Simulation summary

Task: estimate the DFT-r2SCAN result for Al on Hf's site next to interstitial H in HfZrO4 [Pc] (polar orthorhombic phase, Hf and Zr in alternate (001) planes, charge 0) (remark: such values missed their lab check).
Answer: O 1s binding energy shift relative to defect-free bulk in the initial-state approximation (single atom 1.1 Å from the defect centre) 1.09 eV, O 1s binding energy shift relative to defect-free bulk in the initial-state approximation (single atom 2.0 Å from the defect centre) -0.26 eV, O 1s binding energy shift relative to defect-free bulk in the initial-state approximation (single atom 2.2 Å from the defect centre) -0.42 eV, initial-state ΔEB(O 1s), defective minus perfect crystal, for a single atom 2.4 Å from the defect centre (lower signed value of 2 site types there) -0.31 eV, initial-state O 1s core-level shift (CLS, binding-energy scale) from pristine bulk for one atom in the shell 2.4 Å from the defect center, higher in value of the shell's 2 site classes -0.20 eV and O 1s binding energy shift relative to defect-free bulk in the initial-state approximation (single atom 2.5 Å from the defect centre) -0.19 eV

Q: What does HSE06 at r²SCAN's lattice give for a substitutional B dopant neighboring F at an interstitial site in diamond cubic Si [Fd3̄m] (charge 0, C1 but nearly Cs symmetry, local vibrational mode: the 2nd highest of 4, shared by the defect's B and F)?
A: The harmonic mode frequency ω (64-site supercell, Brillouin zone sampled at one point) is 646 cm-1.